Calculations on a rutile TiO2/HfO2 (101) superlattice (1 and 3 cation planes in turn, stress-free, space group Pc, the ideal rutile cell's axes, single domain at 0 K and fixed strain) with GGA-PBEsol (remark: the same calculation in r2SCAN+rVV10 missed its lab check; the cell is polar, so this may be a frozen ferroelectric's response; undoped rutile TiO2 comes out much too soft) yield an average static permittivity ⟨εs⟩ of 33.1, an out-of-plane static dielectric constant of 36.0, a static relative permittivity along the a axis of 29.2, a static permittivity εb of 34.4 and a static relative permittivity along the c axis of 35.7. Calculations on t-phase ZrO2 (P42/nmc) with 12.5% Al (cation-site basis) and 3.12% compensating O vacancies (O-site basis) (εxx = εyy = -2% referred to the polar phase's (001) plane, this phase's own lowest-energy orientation, one SQS realization, Zr28Al4O62) with r2SCAN+rVV10 (remark: this method missed its lab check; the tetragonal cell is distorted, and is tetragonal only on average) yield an εr^S (static, mean) of 25.5, an ε⊥ at constant strain (4-fold axis in-plane) of 28.2, a smallest principal component of the clamped static dielectric tensor of 22.6, a second-largest principal static permittivity at constant strain of 25.6 and a largest eigenvalue of the static dielectric tensor at fixed strain of 28.3.